First-principles data

At the PBEsol level, tetragonal Ti<sub>4</sub>TaRu<sub>3</sub>Al<sub>2</sub> (P4mm) shows a K<sub>0</sub> of 168 GPa.

At the r2SCAN level, cubic CaPtPdIn(110) surface (F-43m) (4.7 Å thin film) shows a surface energy σ of 0.60 J/m².

According to r2SCAN+D3(BJ), Ru substituting for Li in LiNbO2 (P63/mmc) (1 in 8) has a substitution energy of 7.52 eV.

According to PBEsol, tetragonal Mn<sub>2</sub>Fe<sub>5</sub>Al (I4/mmm) has a unit-cell edge length a of 3.864 Å, a cell length c of 11.61 Å, a mass per unit volume of 7.971 g/cm^3, a mean distance to the closest neighbouring atom of 2.389 Å and a shortest interatomic contact of 2.367 Å.

According to revPBE0, a neutral vacant Y site (site 1 of 3) in rhombohedral LaY<sub>3</sub>O<sub>6</sub> (R3) (30 atoms/cell) has a calculated largest spacing between adjacent energy levels near the Fermi level of 3.927 eV, a calculated HOMO-LUMO gap of 0.996 eV, a net μ<sub>spin</sub> per cell of 3 μB and a maximum local spin moment of 0.688 μB.

According to r2SCAN, a neutral interstitial H atom in triclinic Cd<sub>3</sub>Hg<sub>3</sub>Se<sub>2</sub>Te<sub>4</sub> (P1) (24 atoms/cell) has a largest host-atom relaxation distance of 0.629 Å.

According to PET-OMat-S (machine-learned potential), a substitutional Sb impurity at the Ge site in tetragonal Zr<sub>4</sub>NiGe (I422) (1 in every 4 substituted) has a substitution energy of 0.46 eV.

According to mBEEF, Ni5Ge2 (Cccm) has an average DOS within approximately ±0.4 eV of the Fermi level of 0.681 states/eV per atom.

According to r2SCAN, the (001) surface of SrCa2Te3 (Immm) (20.4 Å film) has an electron affinity of 2.96 eV.

At the HSEsol level, the (001) surface of Pd8InGa2 (Immm) (12.1 Å film) shows an average DOS within approximately ±0.2 eV of the Fermi level of 0.232 states/eV per atom.

According to PBEsol, a neutral P-on-As antisite (site 2 of 3) in Ga7P3As3Sb (Cm) (42-atom cell, from the pure elements) (remark: doubtful: it relaxed to a cell whose proportions differ from the given one's by over 8%) has an energy of formation of -0.15 eV.

According to PBEsol, tetragonal CaMgZn<sub>2</sub>Al (I-4m2) (remark: without LO-TO splitting) has a maximum zone-center phonon frequency (no LO-TO splitting) of 278 cm⁻¹.